| Compound | Symmetry | Case | Theory | Remark | Result |
|---|---|---|---|---|---|
| Si2N2O (amorphous) | - | reaction Si-N + HF → Si-F + H-N of one molecule with one Si-N bond, one representative scissile bond of 1.75 Å making angles of 131° and 132° at N, first shells: 2 O and 2 N around the attacked Si, 3 Si around the leaving N | r2SCAN on r2SCAN+rVV10 geometries | not checked against measurements; a learned potential made the glass | initial-state energy (molecule next to the bond) referenced to the free gas and the bare glass -0.17 eV |
| polar orthorhombic (Pca21) HfO2 | - | (101) orientation, -1% biaxial strain, uniform P reversal, polar ↔ spacer layer exchange | DFT-LDA | not checked against measurements | ferroelectric switching barrier 83.5 meV per formula unit; Ps along c (ΔP/2) 58.9 μC cm⁻² |
| InGaZnO4 | P2/m | Zn_In, Ga and Zn ordered in rows, charge +1, spin 1, on the In site with 6 O at a mean 2.19 Å, about Cs symmetry, nucleus: In with 6 O at 2.14 to 2.22 Å, 2.19 Å from the atom with the most spin, mean of 2 alike | HSE06 hybrid DFT | the isotropic part lacks core polarization | indium-115 isotropic HFC constant -114 MHz; ¹¹⁵In anisotropic HF coupling A_aniso (A∥ = A_iso + 2A_aniso) -2.09 MHz |
| amorphous silicon oxycarbide with 9% C and no H (modelled as Si42C10O64) | - | one He atom, at one cell's bottleneck, in a ring of 9 Si and 9 O atoms, centred 2.43 Å from the nearest atom of the undisturbed glass, closest contact He to O 2.46 Å, at the transition state | r2SCAN+rVV10 | the glass is a bond-switching model | He Bader charge -0.01 e; maximum displacement d_max of any glass atom 0.04 Å; glass deformation energy E_def 0.01 eV |
| (In, Sb) co-doped anatase TiO2 (2 In_Ti + 2 Sb_Ti in 8 f.u.) | - | stress-free P2221 structure, lowest-energy arrangement identified, parent anatase axes, a ≤ b | DFT-LDA | not checked against measurements | length of lattice vector a 3.839 Å; b-axis length 3.839 Å; cell parameter along the c axis 10.049 Å; volume per formula unit 37.02 Å^3; maximum deviation of the cell angles from 90° 0.1 degrees |
| orthorhombic Hf0.5Zr0.5O2(100) on amorphous SiO2 | - | Si atom (bonded to 4 O at 1.59 to 1.64 Å; 3.5 Å from the defect's centre; 0.6 Å into the amorphous SiO2 from the interface) at interstitial H (charge +1; 0.4 Å into the orthorhombic Hf0.5Zr0.5O2 from the interface) in a stack | PBEsol ΔSCF on HSE06 geometries | atoms' shifts narrowly missed their lab check; one small model of the interface; the alloy is an ordered stand-in; the frozen core made Si's shifts 12% too large in test molecules | Si 2p BE shift vs. the same atom without the defect 0.19 eV; ΔEB^initial(Si 2p) vs. the same atom without the defect 0.21 eV; final-state term of ΔEB(Si 2p) relative to the same atom in the defect-free model -0.02 eV |
| bare TiN(100) surface | - | reaction Ru(tmm)(CO)3 → Ru(tmm)(CO)2* + CO* (Ru(tmm)(CO)3 = tricarbonyl(trimethylenemethane)ruthenium) at a full inhibitor layer of pyridine (bound by pyridine → C5H4N* + ½ H2; 4.5 per nm²), less one molecule per cell,, simulation cell cross-section 1.78 nm² | r2SCAN+rVV10 | not checked against measurements | ETS relative to the separated reactants 1.40 eV; activation energy from the adsorbed state 1.88 eV; ΔETS = ETS(with inhibitor) − ETS(without inhibitor), best site on each surface 2.17 eV; reaction energy from the separated reactants to the adsorbed products 0.31 eV |
| 3C-SiC | - | Pb_C, charge state 0, 1×10²⁰ defects per cm³ | r2SCAN + T-matrix and Boltzmann transport | this method missed its lab check | κph at T = 200 K 177 W/m-K; κph at T = 400 K 130 W/m-K; κph at T = 600 K 101 W/m-K |